Calculated properties

ordered Mg<sub>1.5</sub>Cd<sub>0.5</sub>TaPd<sub>9</sub> [No. 107] / r2SCAN+D3(BJ)-ATM (remark: doubtful: it includes the strain energy of another functional's geometry) / alloy formation enthalpy from the P4/mmm parent compounds Mg<sub>2</sub>TaPd<sub>9</sub> and Cd<sub>2</sub>TaPd<sub>9</sub> 1.008 meV/atom